First-principles data

Crystal  Space group  Method  Remark  Result
SbSeS  Cm  HSE06+D3(BJ)  doubtful  m_h* (harmonic average over directions) 0.522 m_0
PbMnBr2I2  C2/m  r²SCAN+rVV10  doubtful  m_h* (harmonic average over directions) 0.613 m_0
Na2CdGeSe4  I-4  DFT (LDA)  doubtful  m_h* (harmonic average over directions) 0.459 m_0
RbSrCO3F  P-6m2  DFT (r2SCAN)  doubtful  m_h* (harmonic average over directions) 1.995 m_0
MgPb2S2Se  Immm  mTASK  -  m_h* (harmonic average over directions) 0.265 m_0
NaAgTe  F-43m  DFT (PBEsol)  -  m_h* (harmonic average over directions) 0.155 m_0; Hill shear modulus 13.55 GPa; Young's modulus (Voigt–Reuss–Hill average) 36.27 GPa; elastic constant C11 52.25 GPa; elastic constant C12 29.93 GPa
CaPbTe2  P4/mmm  DFT (LDA)  -  m_h* (harmonic average over directions) 0.106 m_0; Hill shear modulus 26.30 GPa; Young's modulus (Voigt–Reuss–Hill average) 66.90 GPa; elastic constant C11 84.16 GPa; elastic constant C12 51.21 GPa
GaAl2As2Bi  Cm  mTASK  -  m_h* (harmonic average over directions) 0.291 m_0
MgCd2ZnTe4  P-42m  DFT (r2SCAN)  -  m_h* (harmonic average over directions) 0.292 m_0
Al3InPAsSb2  Amm2  DFT (r2SCAN)  -  m_h* (harmonic average over directions) 0.213 m_0
Ti3Mn3IrRh2Sn3  Imm2  HISS+SOC  -  m_h* (harmonic average over directions) 0.503 m_0; energy of mixing ΔE_mix (reference states: TiMnRhSn and TiMnIrSn, both in space group F-43m) -0.421 meV atom⁻¹
ordered Rb0.5Li0.5CuBr2  I222  DFT (r2SCAN)  -  m_h* (harmonic average over directions) 1.363 m_0
Zn6Te5S  Cm  rVV10  -  m_h* (harmonic average over directions) 0.406 m_0; Hill shear modulus 14.28 GPa; Young's modulus (Voigt–Reuss–Hill average) 36.29 GPa; maximum phonon frequency at Γ (simulation cell) 256.1 1/cm; energy of mixing ΔE_mix (reference states: ZnTe and ZnS, both in space group R-3m) 14.47 meV atom⁻¹; Poisson's ratio (Voigt–Reuss–Hill average) 0.271
LiMgAgTe2  I-4m2  DFT (LDA)  -  m_h* (harmonic average over directions) 0.456 m_0
FeAuF6  R-3  DFT (r2SCAN)  doubtful  m_h* (harmonic average over directions) 1.354 m_0
Mo3Se3S2Te  P1  r²SCAN+rVV10  -  m_h* (harmonic average over directions) 0.516 m_0